{"formula": "h-BN", "sg": "No. 194", "case": "Fe in an interstitial position (Fe_i)", "xc": "DD-RSH-CAM", "d_min(Fe–N), q = +2 [Å]": 2.24, "d_min(Fe–N), q = +1 [Å]": 2.28, "d_min(Fe–B), q = 0 [Å]": 2.25, "d_min(Fe–B), q = -1 [Å]": 2.11}
{"formula": "Si(100)-(2×1):H with one H bonded to each Si of every dimer", "case": "band of the N-C stretch of CH2 bonded to C and N (mixed with the rock of CH3 bonded to C; C-C stretch of CH3 bonded to C; the lower in wavenumber of 2 such; one mode per cell) at the reacting site after the step Si-H* + Hf(NEtMe)4 → Si-Hf(NEtMe)3* + HNEtMe, 1.2 nm² cell", "xc": "DFT (PBEsol)", "remark": "the product may have lower forms", "mean length of the bonds involved in the stretch [Å]": 1.452}
{"formula": "transition state for the gas-phase protolysis reaction Al(CH3)3 + H2O2 → Al(CH3)2(OOH) + CH4", "case": "singlet path", "xc": "ωB97X-D3(BJ)", "bond-forming H···C distance [Å]": 1.50, "Mayer bond order of the forming H-C bond": 0.36}
{"formula": "4H-SiC", "sg": "P63mc", "case": "B on C's site next to interstitial C, 4H polytype, charge -1, Cs symmetry, local vibrational mode: the highest of 3 found about its light atoms, shared by the defect's C and B", "xc": "HSE06 at r2SCAN's lattice", "harmonic wavenumber [cm⁻¹]": 1373}
{"formula": "amorphous indium gallium zinc oxide with an atomic ratio of In:Ga:Zn = 2:1:2", "case": "In atom (bonded to 5 O; 2.93 Å from the defect) at an O vacancy (charge 0; the missing O was bonded to 1 In, 1 Ga and 2 Zn; nearest metals Zn at 1.6 Å, Ga at 1.8 Å, Zn at 1.8 Å, In at 2.9 Å and Zn at 3.4 Å)", "xc": "DFT (r2SCAN)", "remark": "such values missed their lab check, which had only other elements; a learned potential made the glass", "¹¹⁵In nuclear quadrupole coupling constant (C_Q) [MHz]": 268, "quadrupole asymmetry parameter η": 0.65}
{"formula": "the gas-phase dissociation ZrOI2 → ZrI2 + O", "xc": "PBE0-D3(BJ)//ωB97X-D3(BJ)", "remark": "not checked against measurements", "D_0 [eV]": 7.41}
{"formula": "decomposition of surface-bound C2H4 to surface-bound CH2CH and H on Ru(0001) with 9.8 coadsorbed CH per nm²", "case": "1.02 nm² cell", "xc": "harmonic transition-state theory on r2SCAN+rVV10//rev-vdW-DF2", "remark": "the same calculation in rev-vdW-DF2 missed its lab check on clean surfaces' barriers; any barrier to entering the layer is left out", "log10 of the reactive sticking coefficient at 300 °C, neglecting site blocking by the layer": 0.0}
{"formula": "Si0.5Ge0.5(100)-(2×1), with one H on each dimer atom", "case": "reaction Si-H* + HfCl4 → Si-HfCl3* + HCl (ligand exchange on a hydrogen-ended surface), 1.22 nm² cell", "xc": "transition-state theory on ωB97M-V//r2SCAN+rVV10", "remark": "not checked against measurements; one random arrangement of the alloy; the products lie above the transition state", "common logarithm of the rate constant in s⁻¹ for the adsorbed reactant to cross the barrier at 300 °C": -2.3, "common logarithm of the rate constant in s⁻¹ for the adsorbed reactant to cross the barrier at 400 °C": 0.0}
{"formula": "low-density amorphous InGaZnO4 (5.24 g/cm³)", "case": "O atom (bonded to 2 In and 2 Zn; 3.08 Å from the defect) at interstitial H (charge -1; as H on metal; nearest metals In at 1.8 Å, In at 2.9 Å, Zn at 3.3 Å, In at 3.4 Å and Zn at 3.5 Å)", "xc": "DFT (r2SCAN)", "remark": "not checked against measurements; a learned potential made the glass; usually not the lowest form at this charge; without the cell's charged background, about 0.2 eV higher per unit of positive charge; with the core hole its sign may differ", "initial-state O 1s core-level shift (CLS) from the mean O binding energy in the defect-free film [eV]": 0.06, "initial-state ΔBE(O 1s) vs. the same atom without the defect [eV]": -0.31}
{"formula": "RuCpEt(CO)2 adsorbed on bare β-Mo2N(001)", "case": "coverage 0.69 per nm², intact", "xc": "r2SCAN+rVV10", "remark": "partly dissociated, with a bond stretched by over 18%; the surface is metastable, as it has a lower form", "substrate deformation energy E_def,sub [eV]": 1.66, "adsorbate contribution to the deformation energy [eV]": 6.48, "interaction energy of the deformed adsorbate and surface [eV]": -11.59, "dispersion component of the adsorption energy from the nonlocal correlation functional [eV]": -1.19}
{"formula": "P–O cleavage reaction of PH(O)(OCH2CH3)-OCH2CH3 with OH⁻ (solvent: water)", "case": "3 further explicit waters, etchant at 1 mol/L, associative path", "xc": "PBE0-D3(BJ)/SMD//B3LYP-D4", "remark": "this method missed its lab check; the change with temperature is unreliable", "log10(k_Eyring/s⁻¹) per bond at 80 °C with 1 mol/L etchant": 0.8}
{"formula": "Hf0.5Zr0.5O2:Be (Pca2₁, 6.25% cation-site substitution, 3.12% of O sites vacant for charge balance)", "case": "stress-free, one quasi-random Hf15Zr15Be2O62 cell", "xc": "r2SCAN+rVV10", "⟨Z*⟩ of Be [e]": 2.01, "⟨Z*⟩ of Hf [e]": 5.17, "⟨Z*⟩ of Zr [e]": 5.27, "⟨Z*⟩ of O [e]": -2.59}
{"formula": "loss of one Cl atom from adsorbed Si2Cl6 to the surface, forming SiCl2SiCl3* and Cl*, on Si-terminated MoSi2(112) in the tetragonal phase", "xc": "rev-vdW-DF2", "remark": "not checked against measurements", "energy change of the surface reaction, each species adsorbed on its own [eV]": -1.52}
{"formula": "α-cristobalite SiO2(101) with 4.9 single silanols per nm²", "case": "C atom (in C13H17Hf; bonded to H, 2 C and Hf; one of 8 alike) of the adsorbed product of the step O-H* + Hf(MeCp)2Me(OMe) → O-Hf(MeCp)2Me* + MeOH, coverage 0.61 per nm²", "xc": "PBEsol ΔSCF on r2SCAN+rVV10 geometries", "remark": "not checked against measurements; the product may have lower forms", "core-level C 1s binding-energy shift (relative to C bonded to H, 2 C and Hf in gaseous Hf(MeCp)2Me(OMe), 1.42, 1.42 and 2.50 Å from its heavy neighbours) [eV]": 0.22}
{"formula": "a-Ga-Zn-O (cation ratio Ga:Zn = 5:1)", "case": "Zn atom (neighbours O at 1.86, 1.98, 2.03 and 2.08 Å; nearest metal Ga at 2.67 Å; 4.87 Å from the defect) at an O vacancy holding one H (charge 0; as H on metal; the missing O was bonded to 3 Ga; nearest metals Ga at 1.6 Å, Ga at 1.8 Å, Ga at 2.0 Å, Ga at 3.5 Å and Ga at 3.5 Å)", "xc": "DFT (r2SCAN)", "remark": "a learned potential made the glass; the structure isn't a minimum in HSE06; this form is never the stable one in HSE06", "integrated s spin density within the atom's PAW sphere [electrons]": 0.003, "spin-up minus spin-down p occupancy of the atom's PAW sphere [electrons]": 0.003, "l = 2 spin population in the atom's PAW augmentation sphere [electrons]": 0.002}
{"formula": "dissociative attachment process e + FeH2 → H⁻ + FeH in the gas phase", "xc": "B2GP-PLYP-D3(BJ)//ωB97X-D3(BJ)", "remark": "not checked against measurements; spin-contaminated", "thermochemical threshold at 0 K [eV]": 2.56}
{"formula": "gas-phase dissociation Ga(iPr)2⁻ → Ga(iPr) + iPr⁻", "xc": "ωB97M-V//ωB97X-D3(BJ)", "remark": "not checked against measurements", "E_diss at 0 K [eV]": 2.45}
{"formula": "adsorbate-free Mo(110)", "case": "surface Mo atom (bonded to 10 Mo, and to Ga of the adsorbate; level with the adsorbate-free surface's top heavy atom; one of 3 alike) beside reacted GaMe3 (split into CH3Ga (on Mo) and 2 × CH3 (on Mo)), coverage 0.89 per nm²", "xc": "r2SCAN+rVV10", "remark": "other products may be lower", "shortest Mo-Mo bond distance [Å]": 2.66, "upper end of the Mo–Mo bond-length range [Å]": 3.22, "Mo(surface)-Ga(adsorbate) bond distance [Å]": 2.58}
{"formula": "OsAl", "sg": "No. 221", "case": "Os on the Al site (Os_Al)", "xc": "DFT (r2SCAN)", "defect relaxation volume (108-site supercell) [Å^3]": 3.3, "Bader net charge of the osmium atom in the antisite defect [e]": 0.03, "m_Os (antisite) [Bohr magnetons]": 1.19}
{"formula": "Al-doped tetragonal (P42/nmc) HfO2 with Al on 6.25% of cation sites and compensating vacancies on 1.56% of O sites", "case": "clamped to the polar phase's (001) plane at 0% biaxial strain, in its own lowest orientation, one quasi-random Hf30Al2O63 cell", "xc": "r2SCAN+rVV10", "remark": "not checked against measurements; the tetragonal cell is distorted, and is tetragonal only on average", "calculated electronic band gap (counting any defect levels) [eV]": 4.73}
{"formula": "amorphous In-Ga-Zn oxide (In:Ga:Zn = 10:1:1)", "case": "O atom (bonded to 2 In and 1 Zn at 1.90 to 2.12 Å), defect-free, quenched sample 1", "xc": "r2SCAN with semicore states", "remark": "such values missed their lab check; a learned potential made the glass", "¹⁷O quadrupole coupling C_Q (eQV_zz/h) [MHz]": -4.01}
{"formula": "CaF2", "sg": "No. 225", "case": "Ti replacing Ca (Ti_Ca), in the growth that favours it most, with chemical potentials relative to the elements of -0.19 eV for Ti and -3.08 eV for Ca", "xc": "r2SCAN with HSE06 band edges", "remark": "the defect may not keep this charge in a larger cell; an unsure finite-size correction; not checked against measurements", "formation energy (charge -3, Fermi level at VBM) [eV]": 28.30}
{"formula": "AlSb", "sg": "No. 216", "case": "30° Shockley partial dislocation, Burgers vector 1/6⟨112⟩, line along ⟨110⟩, glide plane (111), core structure: glide set, with its core atoms paired along the line, dipole array with cores 21 Å apart", "xc": "DFT (r2SCAN)", "remark": "the same calculation in HSE06 missed its lab check", "energy of the highest occupied state above the bulk valence band maximum, taken over both cores, for a bulk band gap of 1.52 eV [eV]": 0.14, "lowest unoccupied level relative to the bulk VBM (over both cores, bulk band gap 1.52 eV) [eV]": 1.00}
{"formula": "pristine RuAl (110) facet", "case": "surface Ru atom (bonded to H, 6 Al and 4 Ru, and to C of the adsorbate; 0.1 Å above the adsorbate-free surface's top heavy atom; one of 2 alike) beside intact adsorbed Sn(NMe2)4, coverage 1.00 per nm²", "xc": "r2SCAN+rVV10", "remark": "partly dissociated, with a bond stretched by over 18%; at best metastable, as a reacted form is lower", "Ru–H bond length [Å]": 1.92, "minimum bond distance r_min(Ru–Al) [Å]": 2.55, "longest Ru–Al bond length [Å]": 2.63, "shortest Ru-Ru bond distance [Å]": 2.89, "upper end of the Ru–Ru bond-length range [Å]": 3.02, "Ru(surface)-C(adsorbate) bond distance [Å]": 2.51}